First-principles data

According to HISS, F_i in amorphous Ga2O3 (site of a twofold-coordinated fluoride anion at charge -1, F–Ga distances of 1.96 and 2.24 Å, Fermi energy at the conduction band edge, with respect to ½F2) (remark: a learned potential made the glass; not checked against measurements; one site in one model) has a formation energy (charge -1) of -4.80 eV.
At the ωB97M-V//ωB97X-D3(BJ) level, the gas-phase dissociative ionization e⁻ + HOCH2CH2OH → HOCHCH2OH + H⁺ + 2 e⁻ (parent molecule: ethylene glycol) shows a thermochemical threshold energy at 0 K of 17.42 eV.
According to LAK on r2SCAN geometries, an H atom (nearest O at 0.967 and 2.61 Å; its O has Zn at 1.95 Å (which has 3 O), Zn at 2.07 Å (4 O), In at 2.58 Å (5 O)) at an O vacancy holding two H (charge +1; as one H on metal and a hydroxyl; the missing O was bonded to 1 In, 1 Ga and 1 Zn; nearest metals Ga at 1.7 Å, Zn at 2.0 Å, Zn at 2.9 Å, In at 3.0 Å and In at 3.6 Å) in low-density a-InGaZnO4 model with ρ = 5.24 g·cm⁻³ (remark: not checked against measurements; a learned potential made the glass) has an isotropic ¹H hyperfine coupling of 0.0 MHz, a principal ¹H hyperfine value (smallest in size) of 0.2 MHz, a principal ¹H hyperfine value (middle in size) of 0.7 MHz and a principal ¹H hyperfine value (largest in size) of -1.0 MHz.
According to r2SCAN meta-GGA, an O atom (bonded to 1 Ga and 3 Zn; 3.24 Å from the defect) at interstitial H (charge -1; as a hydroxyl; nearest metals Zn at 2.4 Å, Zn at 2.4 Å, In at 2.6 Å, Zn at 2.7 Å and Zn at 2.7 Å) in amorphous In-Ga-Zn oxide (In:Ga:Zn = 1:3:6) (remark: such values missed their lab check; a learned potential made the glass; metals trap two of the electrons, and in HSE06 such forms are almost never as stable as charge +1) has a quadrupole coupling C_Q of ¹⁷O of 2.31 MHz and a field-gradient asymmetry η of 0.54.
According to r2SCAN meta-GGA, a-Ga-Zn-O (Ga:Zn = 1:2) containing an H_i defect (-1 charge state, H–Zn bond lengths 1.64 Å and 1.66 Å, shortest H···O distance 2.58 Å) (remark: a learned potential made the glass; this method's wavenumbers just missed their lab check) has a highest harmonic wavenumber of H of 1796 cm-1 and a Bader charge of H of -0.46 e.
At the transition-state theory with Eckart tunneling on r2SCAN-D4//ωB97X-D3(BJ) level, the vapor-phase conversion of IrCl3 and CH3 into IrCl2 and CH3Cl by an abstraction mechanism (remark: not checked against measurements; overstated, as the saddle lies below the reactants; strong spin-orbit coupling is left out) shows a log10 of the rate constant in cm³ molecule⁻¹ s⁻¹ (100 °C, high-pressure limit) of -15.3, a log10 of the rate constant in cm³ molecule⁻¹ s⁻¹ (200 °C, high-pressure limit) of -14.9, a log10 of the rate constant in cm³ molecule⁻¹ s⁻¹ (300 °C, high-pressure limit) of -14.7 and a log10 of the rate constant in cm³ molecule⁻¹ s⁻¹ (400 °C, high-pressure limit) of -14.5.
At the RPBE ΔSCF on r2SCAN+rVV10 geometries level, a C atom (in C4H10Ga; bonded to 3 H and C; C-C 1.53 Å) of reacted GaEt3 (split into C4H10Ga (on W) and C2H5 (on W)) on bare W(110) surface (surface coverage 0.88 nm⁻²) (remark: not checked against measurements; other products may be lower; a charge-transfer final state, so the main line may lie higher) shows a core-level C 1s binding-energy shift (relative to C bonded to 3 H and C in gaseous GaEt3, after adding the adsorbate-free surface's work function) of -0.88 eV.
At the a collision-limit estimate on ωB97M(2)//PBE0-D3(BJ) level, the gas-phase reaction WCl(NH2)5 → WCl(NH2)4 + NH2 (remark: not checked against measurements) shows a log10 of an upper bound on the high-pressure rate constant in s⁻¹ (200 °C) of -3.3, a log10 of an upper bound on the high-pressure rate constant in s⁻¹ (300 °C) of 0.7 and a log10 of an upper bound on the high-pressure rate constant in s⁻¹ (400 °C) of 3.4.
According to rev-vdW-DF2, HCO* → CH* + O* on Ir(111) precovered with 5.8 × 10¹⁴ CH cm⁻² (supercell area of 1.03 nm²) (remark: not checked against measurements) has a reaction energy (each species adsorbed separately) of 0.32 eV.
At the ωB97M-V//ωB97X-D3(BJ) level, the gas-phase dissociation BMe2(iPr)⁺ → BMe(iPr)⁺ + CH3 (remark: not checked against measurements) shows a dissociation energy at 0 K of 1.30 eV.
At the r2SCAN meta-GGA level, LiNbO3 in R3c (LiNbO3-type structure, in shear on (0001) along [-1100], other stresses relaxed) shows a strain energy (at 1.4% shear strain) of 0.4 meV/atom, a strain energy (at 3.5% shear strain) of 2.5 meV/atom, a strain energy (at 7% shear strain) of 10.5 meV/atom, a strain energy (at 10.5% shear strain) of 24.4 meV/atom, a strain energy (at 14% shear strain) of 43.7 meV/atom and a strain energy (at 17.5% shear strain) of 67.0 meV/atom.
According to rev-vdW-DF2, the reaction Ni(CH2CHCH2)2(g) + Si2H6(g) → NiSi2(s) + CH3CHCH2(g) + CH2CCH2(g) + 3 H2(g) (remark: this method missed its lab check, putting depositions too far uphill) has an electronic reaction energy of -1.32 eV, a reaction free energy with each gas at 1 bar (200 °C) of -3.23 eV, a reaction free energy with each gas at 1 bar (300 °C) of -3.59 eV and a reaction free energy with each gas at 1 bar (400 °C) of -3.95 eV.